Rb2Li2CaZnSe4 in C222, shear strain of +1.12% between the [010] and [001] directions by DFT (PBEsol) -> energy relative to the unstrained cell 0.063 meV/atom, shear stress 0.068 GPa
Al3NP2 in P3m1, (0001) in-plane biaxial strain of -1% by PET-OMat-S+D3(BJ) (machine-learned potential) -> energy relative to the unstrained cell 2.043 meV/atom, mean in-plane stress, positive in tension -1.954 GPa
In2AlBAs4 in Amm2, (001) in-plane biaxial strain of +2.25% by MACE-MPA-0+D3(BJ) (machine-learned potential) -> energy relative to the unstrained cell 5.317 meV/atom, mean in-plane stress, positive in tension 1.653 GPa
ordered Cd0.25Hg0.75O in Pm, (010) in-plane biaxial strain of +2% by r2SCAN+D3(BJ) -> energy relative to the unstrained cell 5.347 meV/atom, mean in-plane stress, positive in tension 2.617 GPa
GaAl3N3P in Cm, (010) in-plane biaxial strain of -1.5% by r2SCAN meta-GGA -> energy relative to the unstrained cell 5.521 meV/atom, mean in-plane stress, positive in tension -4.636 GPa
YN in P6_3/mmc, shear strain of +1.5% between the [1-100] and [11-20] directions by PET-MAD-S 1.6 (machine-learned potential) -> energy relative to the unstrained cell 0.217 meV/atom, shear stress 0.303 GPa
Zn5S2SeTe2 in Cm, (001) in-plane biaxial strain of -2% by DFT (PBEsol) -> energy relative to the unstrained cell 5.744 meV/atom, mean in-plane stress, positive in tension -2.032 GPa
GaAl2BP4 in R3m, (0001) in-plane biaxial strain of -1.2% by PET-OMat-S (machine-learned potential) -> energy relative to the unstrained cell 3.151 meV/atom, mean in-plane stress, positive in tension -2.305 GPa
Al2BP2As in I-4m2, +1% uniaxial deformation along [100] by PET-OMat-S (machine-learned potential) -> energy relative to the unstrained cell 0.819 meV/atom, uniaxial stress, positive in tension 1.405 GPa
Ba2InPO6 in Fm-3m, (001) in-plane biaxial strain of +0.75% by DFT (PBEsol) -> energy relative to the unstrained cell 1.179 meV/atom, mean in-plane stress, positive in tension 2.032 GPa
BaPbI in R-3m, +3% uniaxial strain along [11-20] by r2SCAN+rVV10 -> energy relative to the unstrained cell 2.751 meV/atom, uniaxial stress, positive in tension 0.674 GPa
Mg3BN3 in P4/mmm, (001) in-plane biaxial strain of +3% by DFT (PBEsol) -> energy relative to the unstrained cell 14.91 meV/atom, mean in-plane stress, positive in tension 7.035 GPa
MgO in Fm-3m, +1.5% uniaxial strain along [111], other dimensions held by DFT (PBEsol) -> energy relative to the unstrained cell 2.232 meV/atom, uniaxial stress, positive in tension 5.148 GPa
Cu2CdSnSSe3 in Cm, +3% uniaxial deformation along [010] by MACE-MPA-0 (machine-learned potential) -> energy relative to the unstrained cell 3.803 meV/atom, uniaxial stress, positive in tension 1.666 GPa
PdPtSn2S8 in P-1, (100) in-plane biaxial strain of +1.2% by rev-vdW-DF2 -> energy relative to the unstrained cell 3.073 meV/atom, mean in-plane stress, positive in tension 1.938 GPa
Ge5Si3 in Pm, +3.6% biaxial strain in the (001) plane, other dimensions held by MACE-MPA-0 (machine-learned potential) -> energy relative to the unstrained cell 30.86 meV/atom, mean in-plane stress, positive in tension 5.590 GPa
Ir4PdAuZn6 in I4/mmm, +2% uniaxial strain along [001] by PET-MAD-S 1.6 (machine-learned potential) -> energy relative to the unstrained cell 2.179 meV/atom, uniaxial stress, positive in tension 2.395 GPa
RbReCl6 in R-3, (10-10) in-plane biaxial strain of +1% by SevenNet-0 (machine-learned potential) -> energy relative to the unstrained cell 0.216 meV/atom, mean in-plane stress, positive in tension 0.110 GPa
zinc-blende GaAs in F-43m, +4.5% shear strain between [001] and [110] by AM05 -> energy relative to the unstrained cell 8.021 meV/atom, shear stress 2.450 GPa
tetragonal rutile SnO2, shear strain of +2.4% between the [001] and [110] directions by rigid-ion Morse (force field) -> energy relative to the unstrained cell 2.699 meV/atom, shear stress 3.011 GPa
La6LuScO2 in Fm-3m, +1% biaxial strain in (001), no Poisson relaxation by MACE-MPA-0 (machine-learned potential) -> energy relative to the unstrained cell 2.036 meV/atom, mean in-plane stress, positive in tension 1.173 GPa
lithium niobite (LiNbO2), (10-10) in-plane biaxial strain of -1% by PET-OMat-S+D3(BJ) (machine-learned potential) -> energy relative to the unstrained cell 2.297 meV/atom, mean in-plane stress, positive in tension -3.862 GPa
Ga3BP4 in R3m, -2% uniaxial deformation along [0001] by GFN1-xTB (tight binding) -> energy relative to the unstrained cell 3.869 meV/atom, uniaxial stress, positive in tension -3.101 GPa
BaSiO3 in R-3m, +1.2% biaxial strain in the (11-20) plane by DFT (PBEsol) -> energy relative to the unstrained cell 3.535 meV/atom, mean in-plane stress, positive in tension 3.955 GPa